First-principles data

Compound  Space group  Case  Theory  Remark  Result
Pb2ZrTiO6  I4mm  -  PBE  doubtful: it includes the strain energy of another functional's geometry  E_f -2.37 eV per atom
Ag3CuSn4  P-3m1  -  PBE  -  wavenumber of the lowest-lying optical phonon at the Brillouin zone centre (negative if imaginary) 46.13 cm-1
YLaCl6  P-6  +3% biaxial strain in the (0001) plane  r2SCAN  -  theoretical direct band gap 4.420 eV
luzonite-type Ga0.75In0.25As  -  -  GFN1-xTB (tight binding)  -  GH 24.68 GPa; E_Hill 65.20 GPa; elastic stiffness c11 83.65 GPa; elastic stiffness c12 49.06 GPa; elastic stiffness c44 31.33 GPa; Hill-averaged Poisson ratio 0.321
CdSnO3  R32  -  MACE-MPA-0 (machine-learned potential)  -  GH 47.29 GPa; E_Hill 127.3 GPa; elastic stiffness c11 225.1 GPa; elastic stiffness c12 132.7 GPa; elastic stiffness c13 90.09 GPa; elastic stiffness c33 186.4 GPa
vacancy-ordered double perovskite Rb2PtCl6  Fm-3m  -  GW (G₀W₀@PBE)  -  theoretical direct band gap 4.149 eV
Cd3GaN  Pm-3m  -  AM05  -  E_f 0.42 eV per atom
BaZnAsF  P4/nmm  -  vdW-DF-cx  -  E_f -2.05 eV per atom
NbW3Se8  P-6m2  +3% biaxial strain in the (0001) plane, other dimensions held  r2SCAN+rVV10  -  wavenumber of the lowest-lying optical phonon at the Brillouin zone centre (negative if imaginary) 12.96 cm-1
Pb3Zr2TiO9  Pm  -  MACE-MPA-0 (machine-learned potential)  without LO-TO splitting  maximum zone-center phonon frequency (no LO-TO splitting) 714 cm-1
rock-salt LaSe  -  -  PBE  without LO-TO splitting  maximum zone-center phonon frequency (no LO-TO splitting) 176 cm-1
Cs6FeNiO5  Cm  -  PBE+U  -  magnetic moment per atom 0.15 μ_B/atom
Mo2SSe3  P-6m2  +1.5% biaxial strain in the (0001) plane, other dimensions held  MS2  -  directional harmonic mean hole mass ⟨1/mh*⟩⁻¹ 1.004 mₑ
Mn2PdZn  P4/mmm  -0.5% biaxial strain in the (001) plane  PBE  -  density of states within about 0.4 eV of the Fermi energy 0.797 states/eV per atom; max. atomic spin moment ms 3.665 μ_B; ΔE vs. the undeformed cell 0.075 meV per atom; average in-plane stress (σxx + σyy)/2 (tensile > 0) -0.089 GPa
Ga3AlAs3Sb  Pm  -  mBJ  -  electron band mass 0.09 mₑ
ZrHfPd2Si4  Pm  -  PBEsol  -  mean distance d_avg of the 7 nearest atoms from the Hf site 2.685 Å
WMoSe4  -  sheet, +1.2% biaxial strain in its plane  PBEsol  -  ΔE vs. the undeformed cell 3.649 meV per atom; avg. in-plane σ2D (tension > 0) 1.693 N/m
GeSiO4  Cmmm  -  HSE06@PBE  -  theoretical Eg 5.05 eV
Pt4S4SeTe3  R3m  -  PBE  -  electron band mass 0.35 mₑ
As2STe2  -  two-dimensional crystal  PBE  -  theoretical direct band gap 0.797 eV
Rb3Mn2O2F7  C2/c  -  PBE+U  -  unit-cell edge length a 6.120 Å; lattice parameter b 10.46 Å; unit cell dimension c 15.06 Å; lattice parameter β (conventional cell) 91.80 degrees
HfVTi2O8  Cmm2  -1% biaxial strain in the (100) plane  optB86b-vdW  -  magnetic moment per atom 0.08 μ_B/atom
TiCrCSi  R3m  at 6 GPa  PBE  -  density of states within about 0.2 eV of the Fermi energy 0.936 states/eV per atom; average electron speed at the Fermi level 2.344 10⁵ m/s
Ag2TaNbO6  R3  +2% biaxial strain in the (0001) plane  HSE06@PBE  -  theoretical direct band gap 3.836 eV